r²SCAN gives the recoil ejection of H from the surface of amorphous SiO₂ with free OH at a surface density of 1.4 groups/nm² (kick along the outward normal to the H atom, which has 1 H-O bond to the surface and is outermost, 1.45 nm² cell at 0 K) (remark: not checked against measurements; a learned potential made the glass) a rigid dissociation energy for loss of neutral H (no atoms relaxed) of 5.36 eV. PBEsol on r2SCAN geometries gives the recoil ejection of SiH2 from the surface of Si(111), with one H on each top Si atom, then modified (added H: 10.4 per nm²) (kick along the outward normal to the group SiH2 as a whole, which has 2 Si-Si bonds to the surface and whose Si lies 1.48 Å below the highest atom, 1.15 nm² cell at 0 K) (remark: the same calculation in r2SCAN missed its lab check on differences between elements' cohesive energies) an energy cost of removing a neutral SiH₂ group with both fragment and surface held rigid of 5.33 eV. RPBE on r2SCAN geometries gives the recoil ejection of Si from the surface of pristine (100)-oriented Si₀.₅Ge₀.₅ surface with p(2×2)-ordered asymmetric dimers (kick 25° from the outward normal at a random open azimuth to the Si atom, which has 3 Si-Ge bonds to the surface and lies 0.88 Å below the highest atom, 1.22 nm² cell at 0 K) (remark: not checked against measurements) a rigid dissociation energy for loss of neutral Si (no atoms relaxed) of 5.18 eV. HSE06 on r2SCAN geometries gives the recoil ejection of Al from the surface of bare α-Al2O3(0001) (kick along the outward normal to the Al atom, which has 6 Al-O bonds to the surface and lies 1.01 Å below the highest atom, 1.37 nm² cell at 0 K) (remark: not checked against measurements) a rigid dissociation energy for loss of neutral Al (no atoms relaxed) of 17.15 eV. RPBE on r2SCAN geometries predicts that the recoil ejection of O from the surface of clean monoclinic ZrO₂(1̄11) surface (kick along the outward normal to the O atom, which has 3 O-Zr bonds to the surface and lies 0.45 Å below the highest atom, 1.33 nm² cell at 0 K) (remark: not checked against measurements) has a rigid dissociation energy for loss of neutral O (no atoms relaxed) of 8.76 eV. r²SCAN gives the recoil ejection of TiO from the surface of initially clean TiN(100) surface with O added to a coverage of 2.8 × 10¹⁴ cm⁻² (kick along the outward normal to the group TiO as a whole, which has 5 Ti-N bonds to the surface and whose Ti lies 1.65 Å below the highest atom, 0.71 nm² cell at 0 K) (remark: not checked against measurements) an energy cost of removing a neutral TiO group with both fragment and surface held rigid of 7.42 eV. r2SCAN+rVV10 on r2SCAN geometries gives the recoil ejection of O from the surface of clean monoclinic HfO₂(1̄11) surface (kick 25° from the outward normal at a random open azimuth to the O atom, which has 2 O-Hf bonds to the surface and is outermost, 1.31 nm² cell at 0 K) (remark: not checked against measurements) a rigid dissociation energy for loss of neutral O (no atoms relaxed) of 9.91 eV. HSE06 on r2SCAN geometries gives the recoil ejection of NH2 from the surface of rearranged NH₂/NH-functionalized a-Si₃N₄ surface (kick along the outward normal to the group NH2 as a whole, which has 1 N-Si bond to the surface and whose N lies 0.75 Å below the highest atom, 1.16 nm² cell at 0 K) (remark: not checked against measurements; a learned potential made the glass) an energy cost of removing a neutral NH₂ group with both fragment and surface held rigid of 5.03 eV.